Simulation summary

A sheet of Zr4SSe7 was studied in HSE06@PBE, where its ionization potential equals 6.1 eV.